HSE run on tetragonal Ba1 In2 Mg6 (#123) finished: DOS near EF (about ±0.2 eV) = 0.347 states/eV per atom
r²SCAN run on C15 NbCr2 (#227) finished: lowest optical phonon frequency at Γ (imaginary shown as negative) = 197.8 1/cm
r2SCAN+rVV10 run on monoclinic Ag1 Al2 Pd1 Ta2 (#12) finished: DOS near EF (about ±0.2 eV) = 0.613 states/eV per atom
GGA-PBEsol run on orthorhombic Ag1 P1 Se1 (#62) finished: formation energy per atom = 0.0 eV atom⁻¹